{"formula": "orthorhombic La6N3S4Br", "sg": "Pnma", "xc": "r2SCAN shifted to the HSE06 gap", "refractive index extrapolated to infinite wavelength": 2.44, "ε_∞": 5.93, "RI at 589 nm": 2.59, "optical birefringence (λ → ∞)": 0.035, "birefringence at 589 nm": 0.047, "optical absorption edge at 1 μm⁻¹ (direct transitions only) [eV]": 2.72}
{"formula": "monoclinic ZnN2H4Te", "sg": "P21", "xc": "r2SCAN+rVV10 shifted to the HSE06 gap", "refractive index extrapolated to infinite wavelength": 2.15, "ε_∞": 4.62, "RI at 589 nm": 2.26, "optical birefringence (λ → ∞)": 0.235, "birefringence at 589 nm": 0.303, "V-number": 15}
{"formula": "monoclinic Cu5V2O10", "sg": "P21/c", "xc": "r2SCAN shifted to the HSE06 gap", "refractive index extrapolated to infinite wavelength": 2.25, "ε_∞": 5.07, "RI at 589 nm": 2.38, "optical birefringence (λ → ∞)": 0.129, "birefringence at 589 nm": 0.138, "V-number": 11}
{"formula": "Tl2U3WO12", "sg": "P-1", "xc": "r2SCAN+U shifted to the HSE06 gap", "refractive index extrapolated to infinite wavelength": 2.06, "ε_∞": 4.23, "RI at 589 nm": 2.12, "optical birefringence (λ → ∞)": 0.039, "birefringence at 589 nm": 0.039, "V-number": 21}
{"formula": "monoclinic Eu2Mg3H10", "sg": "C2/m", "xc": "r2SCAN shifted to the HSE06 gap", "refractive index extrapolated to infinite wavelength": 2.11, "ε_∞": 4.43, "RI at 589 nm": 2.30, "optical birefringence (λ → ∞)": 0.023, "birefringence at 589 nm": 0.036, "optical absorption edge at 1 μm⁻¹ (direct transitions only) [eV]": 2.36}
{"formula": "C16H18Br2N2NiO2S4", "sg": "P-1", "xc": "r2SCAN+rVV10 shifted to the HSE06 gap", "refractive index extrapolated to infinite wavelength": 1.84, "ε_∞": 3.37, "RI at 589 nm": 1.89, "optical birefringence (λ → ∞)": 0.241, "birefringence at 589 nm": 0.269, "V-number": 20}
{"formula": "CsAg3Se2", "sg": "C2/m", "xc": "r2SCAN+rVV10 shifted to the HSE06 gap", "refractive index extrapolated to infinite wavelength": 2.71, "ε_∞": 7.35, "RI at 589 nm": 2.95, "optical birefringence (λ → ∞)": 0.046, "birefringence at 589 nm": 0.252, "optical absorption edge at 1 μm⁻¹ (direct transitions only) [eV]": 1.06}
{"formula": "trigonal Ac(OH)S", "sg": "P3m1", "xc": "r2SCAN shifted to the HSE06 gap", "refractive index extrapolated to infinite wavelength": 2.19, "ε_∞": 4.80, "RI at 589 nm": 2.28, "optical birefringence (λ → ∞)": 0.038, "birefringence at 589 nm": 0.062, "V-number": 18}
{"formula": "Ce3WO6Cl3", "sg": "P63/m", "xc": "r2SCAN+U shifted to the HSE06 gap", "refractive index extrapolated to infinite wavelength": 2.07, "ε_∞": 4.30, "RI at 589 nm": 2.12, "optical birefringence (λ → ∞)": 0.077, "birefringence at 589 nm": 0.082, "V-number": 28}
{"formula": "trigonal SrTmNpO6", "sg": "P-31c", "xc": "r2SCAN shifted to the HSE06 gap", "refractive index extrapolated to infinite wavelength": 1.99, "ε_∞": 3.95, "RI at 589 nm": 2.05, "optical birefringence (λ → ∞)": 0.147, "birefringence at 589 nm": 0.163, "V-number": 20}
{"formula": "NaMgNpCl6", "sg": "P-31c", "xc": "r2SCAN+rVV10 shifted to the HSE06 gap", "refractive index extrapolated to infinite wavelength": 1.69, "ε_∞": 2.86, "RI at 589 nm": 1.71, "optical birefringence (λ → ∞)": 0.047, "birefringence at 589 nm": 0.053, "V-number": 45}
{"formula": "triclinic C36H44", "sg": "P-1", "xc": "r2SCAN+rVV10 shifted to the HSE06 gap", "refractive index extrapolated to infinite wavelength": 1.90, "ε_∞": 3.60, "RI at 589 nm": 2.04, "optical birefringence (λ → ∞)": 0.655, "birefringence at 589 nm": 0.944, "optical absorption edge at 1 μm⁻¹ (direct transitions only) [eV]": 3.09}
{"formula": "MnPtTiO6", "sg": "P-31c", "xc": "r2SCAN+U shifted to the HSE06 gap", "refractive index extrapolated to infinite wavelength": 2.89, "ε_∞": 8.33, "RI at 589 nm": 3.34, "optical birefringence (λ → ∞)": 0.030, "birefringence at 589 nm": 0.078, "optical absorption edge at 1 μm⁻¹ (direct transitions only) [eV]": 2.32}
{"formula": "cubic LiSrIrH6", "sg": "F-43m", "xc": "r2SCAN shifted to the HSE06 gap", "refractive index extrapolated to infinite wavelength": 1.94, "ε_∞": 3.76, "RI at 589 nm": 1.98, "V-number": 32, "optical absorption edge at 1 μm⁻¹ (direct transitions only) [eV]": 5.19, "theoretical absorption onset relative to the band gap [eV]": 0.42}
{"formula": "orthorhombic Pb(N3)Br", "sg": "Pnma", "xc": "r2SCAN shifted to the HSE06 gap", "refractive index extrapolated to infinite wavelength": 2.29, "ε_∞": 5.24, "RI at 589 nm": 2.41, "optical birefringence (λ → ∞)": 0.477, "birefringence at 589 nm": 0.566, "V-number": 14}
{"formula": "monoclinic Ba2LaBiO6", "sg": "C2/m", "xc": "r2SCAN shifted to the HSE06 gap", "refractive index extrapolated to infinite wavelength": 2.04, "ε_∞": 4.14, "RI at 589 nm": 2.09, "optical birefringence (λ → ∞)": 0.024, "birefringence at 589 nm": 0.026, "V-number": 24}
{"formula": "monoclinic KLiV2O6", "sg": "C2/c", "xc": "r2SCAN shifted to the HSE06 gap", "refractive index extrapolated to infinite wavelength": 1.86, "ε_∞": 3.46, "RI at 589 nm": 1.91, "optical birefringence (λ → ∞)": 0.113, "birefringence at 589 nm": 0.117, "V-number": 23}
{"formula": "triclinic AuS2Cl2", "sg": "P-1", "xc": "r2SCAN+rVV10 shifted to the HSE06 gap", "refractive index extrapolated to infinite wavelength": 2.70, "ε_∞": 7.30, "optical birefringence (λ → ∞)": 1.511, "birefringence at 589 nm": 0.736, "optical absorption edge at 1 μm⁻¹ (direct transitions only) [eV]": 1.55, "theoretical absorption onset relative to the band gap [eV]": 0.07}
{"formula": "monoclinic Cs4AsBr", "sg": "C2/c", "xc": "r2SCAN+rVV10 shifted to the HSE06 gap", "refractive index extrapolated to infinite wavelength": 2.55, "ε_∞": 6.51, "RI at 589 nm": 1.91, "optical birefringence (λ → ∞)": 0.353, "birefringence at 589 nm": 1.034, "optical absorption edge at 1 μm⁻¹ (direct transitions only) [eV]": 0.69}
{"formula": "C6H4CaN2O5", "sg": "P21/c", "xc": "r2SCAN+rVV10 shifted to the HSE06 gap", "refractive index extrapolated to infinite wavelength": 1.71, "ε_∞": 2.94, "RI at 589 nm": 1.75, "optical birefringence (λ → ∞)": 0.297, "birefringence at 589 nm": 0.330, "V-number": 27}
{"formula": "triclinic C13H18N2O2S", "sg": "P-1", "xc": "r2SCAN+rVV10 shifted to the HSE06 gap", "refractive index extrapolated to infinite wavelength": 1.72, "ε_∞": 2.96, "RI at 589 nm": 1.75, "optical birefringence (λ → ∞)": 0.088, "birefringence at 589 nm": 0.102, "V-number": 30}
{"formula": "tetragonal RbCaCl3", "sg": "I4/mcm", "xc": "r2SCAN+rVV10 shifted to the HSE06 gap", "refractive index extrapolated to infinite wavelength": 1.63, "ε_∞": 2.67, "RI at 589 nm": 1.65, "optical birefringence (λ → ∞)": 0.006, "birefringence at 589 nm": 0.006, "V-number": 47}
{"formula": "Cs2Ba2NpO6", "sg": "C2/m", "xc": "r2SCAN shifted to the HSE06 gap", "refractive index extrapolated to infinite wavelength": 1.79, "ε_∞": 3.21, "RI at 589 nm": 1.82, "optical birefringence (λ → ∞)": 0.070, "birefringence at 589 nm": 0.076, "V-number": 36}
{"formula": "rhombohedral CsLi2SbI6", "sg": "R-3", "xc": "r2SCAN+rVV10 shifted to the HSE06 gap", "refractive index extrapolated to infinite wavelength": 2.13, "ε_∞": 4.52, "RI at 589 nm": 2.30, "optical birefringence (λ → ∞)": 0.063, "birefringence at 589 nm": 0.098, "V-number": 7.4}